According to HSE06, Be on C's site next to S on C's site in C (Fd-3m) (charge -1, spin 1/2, about Cs symmetry, nucleus: C with 4 C at 1.53 to 1.56 Å, 2.48 Å from the atom with the most spin, mean of 2 alike) has an isotropic ¹³C hyperfine coupling a of 44.6 MHz, an axial ¹³C hyperfine coupling b (A∥ = a + 2b) of 0.70 MHz, a net spin on the atom (in its Voronoi cell) of 0.024 electrons, a net s spin on the atom (in its PAW sphere) of 0.005 electrons and a net p spin on the atom (in its PAW sphere) of 0.002 electrons. According to r2SCAN on HSE06 geometries, a Ti-on-Si substitution next to a S-on-C substitution (TiSi–SC) in 4H-carborundum (4H polytype, charge +1, spin 1/2, on the quasi-cubic site of C and the quasi-cubic site of Si, about Cs symmetry, nucleus: C with 3 Si at 1.83 to 1.84 Å and 1 Ti at 2.04 Å, 2.04 Å from the atom with the most spin, mean of 2 alike) (remark: not fully relaxed; in a test radical the isotropic part was over 25% off the all-electron value) has an isotropic ¹³C hyperfine coupling a of -5.13 MHz and an axial ¹³C hyperfine coupling b (A∥ = a + 2b) of 2.53 MHz.